Computed values

With DFT-r2SCAN, we obtain for Hf4N4Sn3Zr2 (space group P3m1, #156) a V/N of 15.9 Å³/atom.
With DFT-r2SCAN, we obtain for Zn23In2O26 (space group Amm2) a V/N of 11.7 Å³/atom.